DFT results

With DFT-r2SCAN, we obtain for the (010) surface of Sc3CoCu2 (Cmmm) (20.2 Å film) a vacuum work function of 3.60 eV. With r2SCAN+rVV10, we obtain for the (110) surface of SrMgLaIn (F-43m) (thickness t = 8.4 Å) a vacuum work function of 3.37 eV. Calculations on the (110) surface of Pd8AgGa2 (C2/m) (11.4 Å film) with r2SCAN+SOC yield a vacuum work function of 4.56 eV. Calculations on the (11-20) surface of NaFeH3 (P63/mmc) (7.5 Å film) with DFT-r2SCAN yield a vacuum work function of 3.35 eV. Calculations on the (100) surface of Nb2CoSi2 (C2/m) (thickness t = 8.4 Å) with DFT-PBEsol yield a vacuum work function of 4.11 eV. With DFT-PBEsol, we obtain for the (110) surface of Ag9Cu (P4/mmm) (8.1 Å film) a vacuum work function of 4.43 eV. With r2SCAN+D3(BJ)-ATM, we obtain for a two-dimensional structure of PdNb2Te6 (C2/m) (1-layer slab) a vacuum work function of 4.82 eV. With r2SCAN+SOC, we obtain for the (110) surface of HfPdCu (I4mm) (7.1 Å film) a vacuum work function of 4.34 eV. Calculations on the (010) surface of La2PtCuGe4 (Amm2) (thickness t = 6.5 Å) with DFT-r2SCAN yield a vacuum work function of 3.91 eV. With OFR2, we obtain for a (100) slab of TiPdNiAu (t ≈ 8 Å, outermost Au atoms replaced with Cd) a vacuum work function of 4.26 eV. Calculations on a sheet of SnAsTe3 (R3m) (3 layers) with DFT-HSE06 yield a vacuum work function of 5.03 eV. With DFT-PBEsol, we obtain for the (0001) surface of MnNi3 (P63/mmc) (thickness t = 6.1 Å) a vacuum work function of 4.98 eV. Calculations on the (110) surface of MgHfCuZn (F-43m) (thickness t = 9.0 Å) with HISS yield a vacuum work function of 4.24 eV. Calculations on the (100) surface of SrNi2Ga2 (P4/nmm) (8.4 Å film) with DFT-r2SCAN yield a vacuum work function of 3.52 eV. Calculations on the (010) surface of TiPtSi2 (Pmn21) (thickness t = 16.7 Å) with r2SCAN+SOC yield a vacuum work function of 4.00 eV. Calculations on the (110) surface of Y3Co2Ni (P4/mmm) (thickness t = 9.4 Å) with DFT-PBEsol yield a vacuum work function of 3.38 eV.